Ba2CaTe2 (space group P4/mbm) / r²SCAN+rVV10 / interband part of Im ε(ω) at a photon energy of 0.5 eV: 7.1 / interband part of Im ε(ω) at a photon energy of 0.75 eV: 9.0 / interband part of Im ε(ω) at a photon energy of 1 eV: 9.9 / interband part of Im ε(ω) at a photon energy of 1.25 eV: 11 / interband part of Im ε(ω) at a photon energy of 1.5 eV: 7.8 / interband part of Im ε(ω) at a photon energy of 2 eV: 4.9